{"formula": "Sc3N2", "sg": "P-3m1", "xc": "rev-vdW-DF2", "formation energy [eV/atom]": -1.73}
{"formula": "P-3m1 CaMg2N2(0001) on P-3m1 SrMg2N2(0001)", "xc": "r²SCAN+rVV10", "work of separation [J/m²]": 2.36, "shortest distance across [Å]": 2.22, "interface dipole [eV]": 0.156}
{"formula": "TiSi2/InAlP2(110) Schottky contact", "xc": "r²SCAN with HSE06 band edges", "remark": "this method failed a lab check: a barrier's change between two contacts on one III–V crystal; this method failed a lab check: a barrier's change between two nitrides or other such compounds on Si or Ge", "electron barrier [eV]": 0.961, "hole barrier [eV]": 1.27}
{"formula": "rhombohedral CdCl2(0001) grown on tetragonal Ga2Te5(121), lattice match 2", "xc": "r²SCAN+rVV10", "work of separation [J/m²]": 0.191, "shortest distance across [Å]": 3.57, "interface dipole [eV]": -0.0563}
{"formula": "cubic BaF2(110) grown on tetragonal CuGaSe2(110)", "xc": "r²SCAN+rVV10", "work of separation [J/m²]": 0.442, "shortest distance across [Å]": 1.83, "interface dipole [eV]": -1.62}
{"formula": "Ia-3 Sc2O3(100) on P42/ncm AuBr(001)", "xc": "r²SCAN+rVV10", "work of separation [J/m²]": 0.587, "shortest distance across [Å]": 2.04, "interface dipole [eV]": -0.301}
{"formula": "tetragonal Zr2Si(211) grown on cubic LiF(100)", "xc": "r²SCAN+rVV10", "remark": "this method failed a lab check: work of separation", "work of separation [J/m²]": 0.532}
{"formula": "Na3CuTa2Sb2O12", "sg": "P42/n", "xc": "hybrid DFT (HSE06)", "calculated band gap [eV]": 1.51}
{"formula": "cubic CaF2(111)/trigonal ZrS2(0001) junction", "xc": "r²SCAN+rVV10 with HSE06 band edges", "valence offset (film less substrate) [eV]": -2.74, "conduction offset (film less substrate) [eV]": 5.08}
{"formula": "cubic NaF(100) grown on cubic Na2S(111)", "xc": "r²SCAN+rVV10", "work of separation [J/m²]": 0.283, "shortest distance across [Å]": 2.35, "interface dipole [eV]": 0.142}
{"formula": "orthorhombic BiGaO3(001)/cubic Si(110) junction", "xc": "r²SCAN+rVV10 with HSE06 band edges", "valence offset (film less substrate) [eV]": -1.80, "conduction offset (film less substrate) [eV]": 0.0226}
{"formula": "Fm-3m TiN(100) on P-3m1 CaCd2Sb2(10-11)", "xc": "r²SCAN+rVV10", "shortest distance across [Å]": 2.54, "interface dipole [eV]": -0.588}